| compound | symmetry | method | result |
|---|---|---|---|
| Ho₂RhSi₃ | P6₃/mmc | DFT (r2SCAN) | d_NN(Rh–Si) 2.35 Å; smallest silicon–silicon separation d_min 2.35 Å; d_NN(Ho–Rh) 2.99 Å; d_NN(Ho–Si) 3.01 Å |
| SrZrF6 | R-3m | DFT (r2SCAN) | valence-band hole effective mass within the ab plane 2.1 m_e; m_h* (∥ c) 13 m_e |
| Ni₅PdCu₆ | Immm | DFT (r2SCAN) | E_form 0.06 eV/atom |
| Sr₂NiRh₄As₃ | P-4m2 | r²SCAN + SOC | orbital contribution to the Ni magnetic moment with spins oriented along the c axis 0.054 μB; orbital contribution to the Ni magnetic moment with spins oriented along the a axis 0.076 μB |